Computed values

Q: What does HSE06 give for a neutral interstitial H atom (Hᵢ) in alpha-tin(II) fluoride (C2/c) (48-atom cell) (remark: doubtful: a hybrid seldom loses a moment, so this one has probably kept a false state from its start)?
A: The calculated largest Eg near the Fermi energy is 3.015 eV, the calculated energy gap between occupied and unoccupied states is 0.000 eV, the net μ_spin per cell is 0.000 μB and the highest spin moment of any atom is 0.000 μB.

Task: estimate the GGA-PBEsol result for intermetallic Ru₄FeIr₄ (I4/mmm).
Answer: lowest zone-center optical phonon frequency (negative if imaginary) 127.1 cm⁻¹

Q: What does HISS give for a (112̄0)-oriented surface of ScZrN₂ (scandium zirconium nitride) (R3̄m) (11.2 Å film) (remark: doubtful)?
A: The density of states within about 0.2 eV of the Fermi energy is 0.282 states/eV per atom.

Task: estimate the GGA-PBEsol result for Ti-site Zr (Zr_Ti) in intermetallic TiRhCu₂ (I4/mmm) (1 in 9).
Answer: substitutional energy -0.01 eV

Q: What does r²SCAN+SOC give for a (001)-oriented surface of intermetallic Nb₆Mo₅Al (Immm) (6.8 Å film)?
A: The density of states within about 0.2 eV of the Fermi energy is 1.051 states/eV per atom.

Task: estimate the GGA-PBEsol result for a (112̄0)-oriented surface of intermetallic Ti₂AgCu₃ (P3m1) (4.0 Å film).
Answer: calculated E_gap 0.00 eV

Q: What does GGA-PBEsol give for Al-site Hg (Hg_Al) in Sc₃InAl₂N₆ (scandium indium aluminum nitride) (Pmmm) (1 in 8) (remark: doubtful)?
A: The net μ_spin per cell is 0.482 μB and the highest spin moment of any atom is 0.071 μB.

Task: estimate the MACE-MPA-0 (machine-learned potential) result for Tl₂LiAgI₂Cl₂ (Pmm2).
Answer: cell volume per atom 33.4 A^3/atom

Task: estimate the SevenNet-0+D3(BJ) (machine-learned potential) result for MgZnSiO₄ (P2/m).
Answer: formation energy per atom -2.38 eV per atom

Task: estimate the r²SCAN result for the neutral vanadium vacancy (Vac_V) in VW₂Si₆ (vanadium tungsten silicide) (C222) (36-atom cell, from the pure elements).
Answer: defect formation energy 3.13 eV

Q: What does PET-OMat-S (machine-learned potential) give for Sr₃Au₆Zn₃AlGa₂ (F222)?
A: The cell volume per atom is 22.2 A^3/atom.

Task: estimate the r²SCAN result for Si-site Sn (Sn_Si) in zinc orthosilicate-V (1 in 4).
Answer: cell parameter a 5.820 angstrom, lattice parameter b 11.75 angstrom, c-axis length 8.460 angstrom, mean distance between the dopant and its 4 nearest neighbours 1.954 angstrom and relative change in mean atomic volume 4.589 %

Task: estimate the r²SCAN+D3(BJ) result for a (100)-oriented surface of intermetallic MgSc₂Au₂ (P4/mbm) (7.6 Å film).
Answer: surface energy per unit area 1.81 J/m^2

Q: What does PET-OMat-S (machine-learned potential) give for a neutral interstitial Ar atom (Arᵢ) in intermetallic CsNa₂Bi (R3̄m) (32-atom cell, from the pure elements)?
A: The defect formation energy is -0.04 eV.

Task: estimate the AM05 result for Ta₃Ga₂N (tantalum gallium nitride) (P4₁32) (remark: doubtful: the average over energy may be far from the value at the Fermi level itself, and can even change the other way).
Answer: density of states within about 0.4 eV of the Fermi energy 0.413 states/eV per atom

Task: estimate the HSE06 result for a neutral O interstitial in HfTa3C4 (Cmmm) (32-atom cell, from the pure elements) (remark: doubtful: it includes the strain energy of another functional's geometry).
Answer: defect formation energy 1.95 eV